DFT results

Task: estimate the PBEsol ΔSCF on r²SCAN+rVV10 geometries result for a C atom (in C4H10AlO; bonded to 3 H and Al) of reacted AlMe2(OiPr) (split into C4H10AlClO (with Cl from the slab, with no bond to the surface) and CH3 (on Si)) on Si(111), with one Cl on each top Si atom (coverage 0.87 per nm²) (remark: its lab check passed, but had no case like this; other products may be lower).
Answer: core-level C 1s binding energy (from the vacuum level of the adsorbate-free surface, calibrated to one measured line) 288.98 eV